| compound | symmetry | experimental value | method | result |
|---|---|---|---|---|
| Mg2In | P-62m | - | r²SCAN | mass density 4.00 g cm⁻³; energy relative to the most stable decomposition products -7 meV/atom; cohesive energy 2.07 eV atom⁻¹; total DOS at the Fermi energy 0.32 per eV per atom |
| hexagonal ordered CeGe0.5Si1.5 | P-6m2 | - | GGA-PBE | mass density 5.94 g cm⁻³; energy relative to the most stable decomposition products 40 meV/atom; cohesive energy 4.97 eV atom⁻¹; total DOS at the Fermi energy 1.15 per eV per atom |
| orthorhombic RbCuS | Cmcm | - | r2SCAN+rVV10 | mass density 3.74 g cm⁻³; energy relative to the most stable decomposition products 35 meV/atom; cohesive energy 3.50 eV atom⁻¹ |
| LiMg2In2 | Cmcm | - | GGA-PBEsol | mass density 4.44 g cm⁻³; total DOS at the Fermi energy 0.36 per eV per atom |
| cubic perovskite PbMoO3 | Pm-3m | - | r²SCAN | mass density 9.04 g cm⁻³; energy relative to the most stable decomposition products 109 meV/atom; cohesive energy 5.10 eV atom⁻¹; total DOS at the Fermi energy 0.31 per eV per atom |
| orthorhombic Cs2K7O3I3 | Cmmm | - | r2SCAN+rVV10 | mass density 3.39 g cm⁻³; cohesive energy 2.81 eV atom⁻¹ |
| cubic TiVRu2 | Fm-3m | - | r²SCAN | mass density 9.00 g cm⁻³; energy relative to the most stable decomposition products 38 meV/atom; cohesive energy 6.03 eV atom⁻¹; total DOS at the Fermi energy 0.72 per eV per atom |
| ZrP2 | Pnma | density = 5.098 g/cm³ (X-ray) | r²SCAN | mass density 5.03 g cm⁻³; cohesive energy 5.24 eV atom⁻¹; total DOS at the Fermi energy 0.13 per eV per atom |
| trigonal CdTc2O6S2 | P-3m1 | - | r²SCAN | mass density 3.44 g cm⁻³; energy relative to the most stable decomposition products 311 meV/atom; cohesive energy 4.46 eV atom⁻¹ |
| tetragonal TaNiPt2 | I4/mmm | - | r2SCAN+rVV10 | mass density 18.24 g cm⁻³; energy relative to the most stable decomposition products -59 meV/atom; cohesive energy 7.06 eV atom⁻¹; total DOS at the Fermi energy 0.39 per eV per atom |
| orthorhombic RbAlSiTe4 | Ama2 | - | r2SCAN+rVV10 | mass density 4.16 g cm⁻³; energy relative to the most stable decomposition products -16 meV/atom; cohesive energy 3.38 eV atom⁻¹ |
| tetragonal NaAlBr4 | I41/a | - | r2SCAN+rVV10 | mass density 3.49 g cm⁻³; energy relative to the most stable decomposition products 30 meV/atom; cohesive energy 3.24 eV atom⁻¹ |